First-principles data

Within r²SCAN on HSE06 geometries, a boron–nitrogen divacancy in c-BN (charge +1, spin 1/2, about Cs symmetry, nucleus: B with 4 N at 1.50 to 1.60 Å, 3.04 Å from the atom with the most spin, mean of 2 alike) (remark: in a test radical the isotropic part was over 25% off the all-electron value) is found to have an isotropic component of the boron-11 hyperfine interaction of -4.51 MHz and a dipolar hyperfine coupling T of ¹¹B (A∥ = a_iso + 2T) of 0.66 MHz.

Within DD-PBE0 on HSE06 geometries, the complex formed by substitutional B on the Si site and O at an interstitial site in 4H-SiC (4H polytype, charge 0, spin 1/2, on the hexagonal site of Si, about C1 symmetry, nucleus: B with 1 O at 1.38 Å and 2 C at 1.59 Å, part of the defect, 2.59 Å from the atom with the most spin) is found to have an isotropic component of the boron-11 hyperfine interaction of -1.76 MHz, a dipolar hyperfine coupling T of ¹¹B (A∥ = a_iso + 2T) of 2.25 MHz, a ¹¹B nuclear quadrupole coupling eQV_zz/h of 4.24 MHz and a spin density integrated over the atom's Voronoi cell of 0.020 electrons.

The complex formed by substitutional B on the Si site and substitutional N on the O site in α-quartz SiO2 in P3_221, No. 154 (charge +1, spin 1/2, about C1 symmetry, nucleus: B with 2 O at 1.32 to 1.33 Å and 1 N at 1.54 Å, part of the defect, 1.54 Å from the atom with the most spin) was studied in PBEsol on HSE06 geometries, where its isotropic component of the boron-11 hyperfine interaction equals -17.2 MHz, its dipolar hyperfine coupling T of ¹¹B (A∥ = a_iso + 2T) equals 2.63 MHz, its ¹¹B nuclear quadrupole coupling eQV_zz/h equals 3.21 MHz and its spin density integrated over the atom's Voronoi cell equals -0.003 electrons.